Calculations on In2AlAs2Sb (space group P3m1) with MACE-MPA-0 (machine-learned potential) yield a min. optical phonon freq. at Γ (imag. as negative) of 32.58 cm-1.
With MACE-MPA-0 (machine-learned potential), we obtain for HgZnSSe (space group R3m) a min. optical phonon freq. at Γ (imag. as negative) of 36.29 cm-1.
Calculations on Nb2Ni3Ag (space group R-3m) with PET-OMat-S (machine-learned potential) yield a min. optical phonon freq. at Γ (imag. as negative) of 30.55 cm-1.
Calculations on ZrTi3O8 (space group P2) (under 10 GPa) with MACE-MPA-0 (machine-learned potential) yield a min. optical phonon freq. at Γ (imag. as negative) of 73.90 cm-1.
With rVV10, we obtain for CdCl2-type cobaltous chloride (uniaxially strained by +0.8% along [11-20]) a min. optical phonon freq. at Γ (imag. as negative) of 150.5 cm-1.
Calculations on CuPt-ordered In2PAs (space group R3m) (uniaxially strained by +1% along [0001], zero transverse strain) with PBE yield a min. optical phonon freq. at Γ (imag. as negative) of 48.70 cm-1.
With LDA, we obtain for Zn2SSe (space group P3m1) ((0001) in-plane biaxial strain of +1%) a min. optical phonon freq. at Γ (imag. as negative) of 58.61 cm-1.
With PET-MAD-S 1.6 (machine-learned potential), we obtain for K2Mg3Ga3 (space group R3m) a min. optical phonon freq. at Γ (imag. as negative) of 62.25 cm-1.
With LDA, we obtain for V2CN (space group P4/mmm) (-0.8% biaxial strain in the (110) plane) a min. optical phonon freq. at Γ (imag. as negative) of 204.2 cm-1.
With PBE+D3(BJ), we obtain for Hf2ZrTiS8 (space group P2/m) (uniaxially strained by +4.5% along [010], zero transverse strain) a min. optical phonon freq. at Γ (imag. as negative) of -69.44 cm-1.
Calculations on BiTeCl (space group P63mc) with PBEsol+D3(BJ) yield a min. optical phonon freq. at Γ (imag. as negative) of 25.48 cm-1.
With PBE, we obtain for La2PN (space group P4/mmm) a min. optical phonon freq. at Γ (imag. as negative) of -223.8 cm-1.